DFT results

CH$_{3}$CHCHCH$_{2}$* → CH$_{2}$CHCHCH$_{2}$* + H* on Rh(100) | RPBE//rev-vdW-DF2 (remark: not checked against measurements) | surface reaction energy ΔE, each adsorbate in its own cell -0.22 eV
α-aluminium oxide, chromium dopant on an aluminum site ($\mathrm{Cr_{Al}}$), charge +1, spin 1, about C1 symmetry, nucleus: Al with 6 O at 1.83 to 2.02 Å, 2.83 Å from the atom with the most spin | HSE | integrated spin magnetization in the atom's Voronoi volume 0.001 electrons | s-projected spin magnetization within the atom's PAW sphere 0.001 electrons
Al(CH3)2Cl adsorbed on Al/Co-terminated CoAl(110) precovered with 6.6 CO per nm², 0.91 nm² cell | r2SCAN+rVV10//rev-vdW-DF2 (remark: the same calculation in rev-vdW-DF2 missed its lab check on clean surfaces; an adsorbed state may be short-lived; it may split as it lands; the slab's lower magnetic state isn't used; it binds differently on the clean surface) | change in adsorption energy relative to the clean surface (positive = weaker binding) 0.60 eV
Al at the coincidence interface of Ir(111) with Al-terminated α-Al2O3(0001), solute coverage 1 atom per 0.77 nm², 3:1 coincidence cell, 30° rotation, Al$_{2}$O$_{3}$ strained -1.1% and -1.1% | RPBE (remark: not checked against measurements; an idealized interface, with no sites tried inside the Al2O3; the cell's two interfaces act on each other across the thin layer) | segregation energy at the preferred site with respect to the substitutional position in bulk Ir (negative = exothermic) -0.95 eV
(101) surface of α-cristobalite SiO$_{2}$ with 4.9 Q³ silanols/nm², those unreacted O-H bonds that were held in place (5 per cell) around the step O-H* + Hf(OEt)4 → O-Hf(OEt)3* + EtOH, simulation cell of 1.6 nm² | finite-field PBEsol (remark: not checked against measurements; each bond is taken as a local mode) | total infrared stretching intensity before the reaction step, polarised perpendicular to the surface 35 km/mol
the gas-phase abstraction Rh(EtCp)(cod) + CH3 → Rh(cyclo[CH2CH2CHCHCH2CHCHCH])(EtCp) + CH4, cod: 1,5-cyclooctadiene | ωB97M-V//ωB97X-D3(BJ) | ratio of the Eckart tunneling-corrected to the uncorrected rate constant for the highest TS at 100 °C 5.5 | ratio of the Eckart tunneling-corrected to the uncorrected rate constant for the highest TS at 200 °C 2.8 | ratio of the Eckart tunneling-corrected to the uncorrected rate constant for the highest TS at 300 °C 2 | ratio of the Eckart tunneling-corrected to the uncorrected rate constant for the highest TS at 400 °C 1.6
dimolybdenum carbide (Mo$_{2}$C) (#60), osmium dopant on a molybdenum site ($\mathrm{Os_{Mo}}$) | optB86b-vdW on r2SCAN geometries (remark: not checked against measurements) | solution energy of Os relative to bulk Os and bulk Mo 1.17 eV
baddeleyite-type hafnium dioxide, silicon–copper complex ($\mathrm{Si_{Hf}}$–$\mathrm{Cu_{i}}$), charge +3, atom: O with 1 Cu at 1.82 Å, 1 Si at 1.86 Å and 2 Hf at 2.43 to 2.52 Å, 1.8 Å from the defect | r²SCAN | O Bader charge q (ground state) -1.26 e | change in O Bader charge relative to the perfect crystal 0.04 e
IGZO (InGaZnO$_{4}$) (#10), gallium–lithium complex ($\mathrm{Ga_{Zn}}$–$\mathrm{Li_{Zn}}$), Ga and Zn ordered in rows, charge +1, spin 1/2, about C1 symmetry, nucleus: Ga with 4 O at 1.83 to 1.88 Å, 2.65 Å from the atom with the most spin | HSE (remark: the isotropic part lacks core polarization) | gallium-69 hyperfine parameter along the principal axis of weakest coupling -36.1 MHz | middle principal value of A(⁶⁹Ga) by magnitude -36.8 MHz | gallium-69 hyperfine parameter along the principal axis of strongest coupling -38.0 MHz
dimerized Si(100)-(2×1) slab with one Si–OH and one Si–H bond per dimer (all Si–OH on the same side of the row), band of the symmetric Mo-O stretch of O bonded to Mo and Si (mixed with the Si-O stretch of O bonded to Mo and Si; one mode per cell) at the reacting site after the step O-H* + O-MoO2Cl* → (O)2MoO2* + HCl (earlier: MoO2Cl2 binds at O-H and loses Cl as HCl), simulation cell of 1.2 nm² | rev-vdW-DF2 (remark: the product may have lower forms) | average bond length for the stretching mode 1.894 Å
single-atom Ti on monolayer h-BN | rev-vdW-DF2 (remark: the same calculation in r2SCAN+rVV10 missed its lab check on barriers) | lowest hopping diffusion barrier 0.194 eV
HCl(ads) on NiSi$_{2}$(111) with Si termination and a precoverage of 10.4 Si/nm², A = 1.15 nm² | rev-vdW-DF2 | q$_{ads}$ (Bader) -0.16 e | adsorption-induced work function change 0.24 eV | top harmonic vibrational frequency of the adsorbed species 1831 cm⁻¹